Simulation summary

| formula | space group | functional | result |
|---|---|---|---|
| CsNaAg2F5 | P4/mmm, #123 | r²SCAN | calculated band gap Eg 0.00 eV |
| Rb2Hg5S6 | F222, #22 | r²SCAN | ΔEf -0.52 eV atom⁻¹ |
| BaSrCrRuO6 | F-43m, #216 | r²SCAN | total magnetic moment per atom 0.00 μB/atom |
| LaThI6 | I4/m, #87 | r2SCAN+rVV10 | total magnetic moment per atom 0.00 μB/atom |